Simulation summary

Nb2SiSb3 (space group P-4m2) / MS2 / density of states within about 0.2 eV of the Fermi level 0.334 states/eV per atom